| compound | space group | case | method | remark | result | experiment |
|---|---|---|---|---|---|---|
| Y2Co4Si3P | P4mm | spins alternating (001) planes | HSE06 | - | electronic DOS in a window of about ±0.2 eV centered on the Fermi energy 0.239 states/eV per atom; degree of spin polarisation around E_F 21.46 %; maximum atom-resolved spin moment 0.865 μB; total energy with respect to the ferromagnetically initialised solution 0.00 meV per Co atom | - |
| Au2Si | Fm-3m | - | SCAN | - | electronic DOS in a window of about ±0.2 eV centered on the Fermi energy 0.334 states/eV per atom; average Fermi velocity 12.46 10⁵ m/s | - |
| Ag₃Pt | Pm3̄m | sheared by +2.4% between the [001] and [110] axes | r²SCAN+rVV10 | - | electronic DOS in a window of about ±0.2 eV centered on the Fermi energy 0.252 states/eV per atom; average Fermi velocity 9.533 10⁵ m/s; strain energy per atom 1.567 meV/atom; shear stress σ_s 1.384 GPa | - |
| Pd₄CrW | P4/mmm | same cell size and shape as WMoPd₄ | r2SCAN | - | electronic DOS in a window of about ±0.2 eV centered on the Fermi energy 0.953 states/eV per atom | - |
| Al₅CuRh₄ | P4/mmm | -1.2% (001) biaxial strain | r2SCAN | doubtful | electronic DOS in a window of about ±0.2 eV centered on the Fermi energy 0.213 states/eV per atom | - |
| Mo₃CAs | Cmcm | - | rev-vdW-DF2 | - | electronic DOS in a window of about ±0.2 eV centered on the Fermi energy 0.751 states/eV per atom | - |
| ordered Sn₀.₅Ge₀.₅Pb₂ | Cm | at 2 GPa | OFR2 | - | electronic DOS in a window of about ±0.2 eV centered on the Fermi energy 0.197 states/eV per atom | - |
| Co₄Ir₂MoTa | Cmmm | - | BEEF-vdW | - | electronic DOS in a window of about ±0.2 eV centered on the Fermi energy 0.726 states/eV per atom; degree of spin polarisation around E_F 13.75 %; maximum atom-resolved spin moment 0.337 μB | - |
| HTT NiLa₂O₄ | - | sheared by +1.8% between the [100] and [001] axes | BEEF-vdW | not the ground state | electronic DOS in a window of about ±0.2 eV centered on the Fermi energy 0.287 states/eV per atom; degree of spin polarisation around E_F -59.24 %; maximum atom-resolved spin moment 1.019 μB; strain energy per atom 0.790 meV/atom | unstrained NiLa2O4 (phase not stated): ordered moment = 1.68 μB (for Ni, neutron diffraction) |
| Mn₂VZrHf₂Si₄ | Cm | uniaxially strained by +2.4% along [010], zero transverse strain | HSE06 | - | electronic DOS in a window of about ±0.2 eV centered on the Fermi energy 0.363 states/eV per atom; strain energy per atom 7.727 meV/atom; uniaxial stress (tension positive) 6.489 GPa | - |
| Cu₃AsS₄ | P4̄3m | [001] axis strained uniaxially by +1% | AM05 | - | electronic DOS in a window of about ±0.2 eV centered on the Fermi energy 0.294 states/eV per atom | - |
| Al₅Ni₂Zr | I4/mmm | - | HSE06 | - | electronic DOS in a window of about ±0.2 eV centered on the Fermi energy 0.211 states/eV per atom | - |
| SnNiLaSi | Cmcm | sheared by +5.4% between the [100] and [010] axes | r2SCAN | - | electronic DOS in a window of about ±0.2 eV centered on the Fermi energy 0.397 states/eV per atom; strain energy per atom 7.649 meV/atom; shear stress σ_s 2.272 GPa | - |
| MnTe2 | Cmce | - | rev-vdW-DF2 | - | electronic DOS in a window of about ±0.2 eV centered on the Fermi energy 0.731 states/eV per atom; degree of spin polarisation around E_F -18.13 %; maximum atom-resolved spin moment 2.882 μB | MnTe2 (cubic, Pa-3): ordered moment = 5 μB (for Mn, 4.2 K) |
| niobium disulfide | R3̄m | uniaxially strained by -3% along [112̄0], zero transverse strain | HISS | - | electronic DOS in a window of about ±0.2 eV centered on the Fermi energy 0.449 states/eV per atom; average Fermi velocity 5.832 10⁵ m/s | - |
| Ni₂CaSb₂ | I4/mmm | - | r²SCAN+SOC | - | electronic DOS in a window of about ±0.2 eV centered on the Fermi energy 0.452 states/eV per atom | - |
| titanium monoselenide | Pnma | [001] axis strained uniaxially by -1.6% | TM | - | electronic DOS in a window of about ±0.2 eV centered on the Fermi energy 0.553 states/eV per atom | - |
| Cu₈Ag | C2/m | - | r2SCAN | doubtful: the k-mesh, or the interpolation on it, may be too coarse | electronic DOS in a window of about ±0.2 eV centered on the Fermi energy 0.298 states/eV per atom | - |
| SnTi₂ | P6₃/mmc | sheared by +1.2% between the [11̄00] and [0001] axes | PBEsol | doubtful: the average over energy may be far from the value at the Fermi level itself, and can even change the other way | electronic DOS in a window of about ±0.2 eV centered on the Fermi energy 0.606 states/eV per atom | - |
| InCa | Pm3̄m | same cell size and shape as CaLi | rSCAN | - | electronic DOS in a window of about ±0.2 eV centered on the Fermi energy 0.500 states/eV per atom; average Fermi velocity 9.470 10⁵ m/s | - |
| CoNbSe₂ | P4̄m2 | biaxially strained by +3.6% in the (001) plane, cell otherwise fixed | rVV10 | - | electronic DOS in a window of about ±0.2 eV centered on the Fermi energy 0.831 states/eV per atom; average Fermi velocity 1.560 10⁵ m/s; degree of spin polarisation around E_F -4.11 %; maximum atom-resolved spin moment 0.884 μB; magneto-crystalline anisotropy energy (MAE) per volume (positive values favour an easy axis) -0.289 MJ/m³; μ_orb of the most magnetic element 0.037 μB | - |
| Pd3Co5 | Pmm2 | - | r2SCAN | - | electronic DOS in a window of about ±0.2 eV centered on the Fermi energy 0.605 states/eV per atom; degree of spin polarisation around E_F -58.16 %; maximum atom-resolved spin moment 2.075 μB | - |
| ordered SrIn₀.₇₅Al₀.₂₅ | Pmm2 | sheared by +3.6% between the [100] and [001] axes | SCAN | - | electronic DOS in a window of about ±0.2 eV centered on the Fermi energy 0.547 states/eV per atom | - |
| CrSrO₂ | P4/mmm | - | PBEsol | not the ground state | electronic DOS in a window of about ±0.2 eV centered on the Fermi energy 0.734 states/eV per atom; average Fermi velocity 2.219 10⁵ m/s; degree of spin polarisation around E_F 71.94 %; Voigt–Reuss–Hill shear modulus 67.33 GPa; Young's modulus (Voigt–Reuss–Hill average) 170.1 GPa; single-crystal elastic constant C11 235.4 GPa | - |
| NiCuRb₂Cl₆ | P3̄m1 | biaxially strained by +2% in the (0001) plane, cell otherwise fixed | r2SCAN | doubtful: the average over energy may be far from the value at the Fermi level itself, and can even change the other way | electronic DOS in a window of about ±0.2 eV centered on the Fermi energy 0.492 states/eV per atom | - |
| Rh | Fm-3m | -2% biaxial strain in the (110) plane | HSE06 | - | electronic DOS in a window of about ±0.2 eV centered on the Fermi energy 0.857 states/eV per atom; average Fermi velocity 8.238 10⁵ m/s; strain energy per atom 20.79 meV/atom; average in-plane normal stress (+ tensile, − compressive) -12.69 GPa | - |
| Co₆Hf₂C | Fm3̄m | magnetic ordering: ferromagnetic | r2SCAN | - | electronic DOS in a window of about ±0.2 eV centered on the Fermi energy 0.296 states/eV per atom; degree of spin polarisation around E_F -79.34 %; maximum atom-resolved spin moment 0.487 μB | - |
| Sc3As2Se | P-3m1 | - | LDA | - | electronic DOS in a window of about ±0.2 eV centered on the Fermi energy 0.302 states/eV per atom | - |
| YbCuGe | P63/mmc | - | PBEsol | doubtful | electronic DOS in a window of about ±0.2 eV centered on the Fermi energy 0.461 states/eV per atom | - |
| Ni₅Ru₄ | I4/mmm | same cell size and shape as Ru₄Ir₅ | r2SCAN | - | electronic DOS in a window of about ±0.2 eV centered on the Fermi energy 1.242 states/eV per atom; degree of spin polarisation around E_F -9.55 %; Voigt–Reuss–Hill shear modulus 68.00 GPa; Young's modulus (Voigt–Reuss–Hill average) 160.7 GPa; single-crystal elastic constant C11 187.1 GPa; single-crystal elastic constant C12 41.81 GPa | - |
| GST124 | R3̄m | +4.5% (0001) biaxial strain | revTPSS | - | electronic DOS in a window of about ±0.2 eV centered on the Fermi energy 0.493 states/eV per atom | - |
| ScPtCuGa | F-43m | - | r2SCAN | - | electronic DOS in a window of about ±0.2 eV centered on the Fermi energy 0.440 states/eV per atom; average Fermi velocity 5.976 10⁵ m/s | - |